[r2SCAN] zircon-type ZrSiO4, Ca_i center, in the lowest-energy configuration along its migration path (remark: not checked against measurements): relaxation volume ΔV_rel of the +2 charge state, Fermi energy at the valence band edge = 16.9 Å³, charge-state +2 relaxation volume, Fermi level pinned to the conduction band edge = 25.7 Å³
[DD-r²SCAN] alpha-quartz SiO2 [P3221], Hf on Si's site next to interstitial H, in its lowest form at each charge (remark: not checked against measurements): relaxation volume ΔV_rel of the -1 charge state, Fermi energy at the valence band edge = 31.1 Å³, charge-state -1 relaxation volume, Fermi level pinned to the conduction band edge = 10.4 Å³, linear strain dependence of the formation energy under in-plane biaxial tension on (001), defect charge -1, Fermi level pinned at the valence band edge = -110 meV/%, strain derivative of the defect formation energy for uniaxial stress along [100] (tensile strain positive), charge state -1, EF at the VBM, minimum over defect orientations = -86 meV/%, strain coefficient of the formation energy (tension positive) for uniaxial loading along [100] with free lateral relaxation, most positive over orientations, charge -1, Fermi level at EV = -13 meV/%
[r2SCAN] titanium monocarbide [No. 225], Ar_i center, other low-energy position, Ar in place of a host C pushed off-site, Ar neighbors Ti ×6 and C ×13, Ar offset 0.06 Å from the nearest regular C lattice site (remark: rough, from a coarse k-mesh): relaxation volume = 21.6 Å³
[r2SCAN] diamond cubic Si [Fd-3m], Au on Si's site next to Sn on Si's site, in its lowest form at each charge (remark: the spin is unsure): relaxation volume ΔV_rel of the -1 charge state, Fermi energy at the valence band edge = 13.6 Å³, charge-state -1 relaxation volume, Fermi level pinned to the conduction band edge = 16.4 Å³, lowest (most negative or least positive) strain derivative of the formation energy among defect orientations, (001) biaxial tension, charge state -1, Fermi level at the valence band maximum = -139 meV/%, upper bound over defect orientations of the formation energy change per unit tensile biaxial strain in the (001) plane, charge -1, Fermi level at VBM = -86 meV/%, strain derivative of the defect formation energy for uniaxial stress along [110] (tensile strain positive), charge state -1, EF at the VBM, minimum over defect orientations = -110 meV/%, strain coefficient of the formation energy (tension positive) for uniaxial loading along [110] with free lateral relaxation, most positive over orientations, charge -1, Fermi level at EV = 23 meV/%
[r2SCAN] α-aluminium oxide [No. 167], nearest-neighbor Si_Al–Si_Al pair, lowest-energy structure taken separately for each charge (remark: the pair may not be bound; not checked against measurements): relaxation volume ΔV_rel of the +2 charge state, Fermi energy at the valence band edge = -4.0 Å³, charge-state +2 relaxation volume, Fermi level pinned to the conduction band edge = 11.9 Å³, linear strain dependence of the formation energy under in-plane biaxial tension on (001), defect charge +2, Fermi level pinned at the valence band edge = 275 meV/%, strain derivative of the defect formation energy for uniaxial stress along [100] (tensile strain positive), charge state +2, EF at the VBM, minimum over defect orientations = 96 meV/%, strain coefficient of the formation energy (tension positive) for uniaxial loading along [100] with free lateral relaxation, most positive over orientations, charge +2, Fermi level at EV = 99 meV/%
[r2SCAN] C [Fd-3m], Mg on C's site next to a vacancy of C, in its lowest form at each charge: relaxation volume ΔV_rel of the -2 charge state, Fermi energy at the valence band edge = 6.4 Å³, charge-state -2 relaxation volume, Fermi level pinned to the conduction band edge = 4.8 Å³, linear strain dependence of the formation energy under in-plane biaxial tension on (001), defect charge -2, Fermi level pinned at the valence band edge = -322 meV/%, strain derivative of the defect formation energy for uniaxial stress along [110] (tensile strain positive), charge state -2, EF at the VBM, minimum over defect orientations = -247 meV/%, strain coefficient of the formation energy (tension positive) for uniaxial loading along [110] with free lateral relaxation, most positive over orientations, charge -2, Fermi level at EV = -71 meV/%
[HSE06] baddeleyite-type hafnium dioxide, nearest-neighbor Ta_Hf–H_i pair, lowest-energy structure taken separately for each charge (remark: not checked against measurements): relaxation volume of the defect with charge 0 = -2.2 Å³, strain derivative of the formation energy in charge state 0 under tensile biaxial strain in the (001) plane = -19 meV/%, strain derivative of the defect formation energy under uniaxial tension along [100], charge state 0 = 3 meV/%
[HSE06] β-silicon nitride, nearest-neighbor Hf_Si–Si_N pair, lowest-energy structure taken separately for each charge (remark: not checked against measurements): relaxation volume ΔV_rel of the -2 charge state, Fermi energy at the valence band edge = 14.4 Å³, charge-state -2 relaxation volume, Fermi level pinned to the conduction band edge = 10.0 Å³
[PBEsol] elemental silver [No. 225], nearest-neighbor Pt_Ag–Va_Ag pair, in the lowest-energy configuration along its migration path (remark: a rival form or path lies close; this method missed its lab check): relaxation volume = -7.6 Å³
[RPBE] Co [Fm-3m], Cd on Co's site (remark: this method missed its lab check): relaxation volume = 8.9 Å³, rate of change of formation energy with (111) in-plane biaxial tensile strain = -154 meV/%, dE_f/dε (uniaxial stress ∥ [100], tensile ε > 0) = -28 meV/%
[r2SCAN] diamond-cubic germanium, nearest-neighbor As_Ge–Bi_Ge pair, lowest-energy structure taken separately for each charge (remark: the pair may not be bound): relaxation volume ΔV_rel of the +2 charge state, Fermi energy at the valence band edge = 22.2 Å³, charge-state +2 relaxation volume, Fermi level pinned to the conduction band edge = 37.1 Å³, linear strain dependence of the formation energy under in-plane biaxial tension on (001), defect charge +2, Fermi level pinned at the valence band edge = -129 meV/%, strain derivative of the defect formation energy for uniaxial stress along [110] (tensile strain positive), charge state +2, EF at the VBM, minimum over defect orientations = -65 meV/%, strain coefficient of the formation energy (tension positive) for uniaxial loading along [110] with free lateral relaxation, most positive over orientations, charge +2, Fermi level at EV = -61 meV/%
[HSE06] 4H-silicon carbide, nearest-neighbor Va_Si–H_i pair, lowest-energy structure taken separately for each charge (remark: not checked against measurements): relaxation volume of the defect with charge 0 = 4.0 Å³, strain derivative of the formation energy in charge state 0 under tensile biaxial strain in the (001) plane = -87 meV/%, strain derivative of the defect formation energy for uniaxial stress along [100] (tensile strain positive), charge state 0, minimum over defect orientations = -50 meV/%, dE_f/dε for uniaxial stress ∥ [100] (ε > 0 in tension, q = 0, max. over orientations) = -27 meV/%